Simulation summary

Compound, Symmetry, System, Method, Remark, Result
RuV2Ta, "F-43m, no. 216", -, GGA-PBEsol, -, min. optical phonon freq. at Γ (imag. as negative) 205.1 1/cm
La3Pd3Ge, Imm2, "(010) surface, 10.8 Å film", r2SCAN+SOC, doubtful: it includes the strain energy of another functional's geometry, surface energy γ 1.09 J/m^2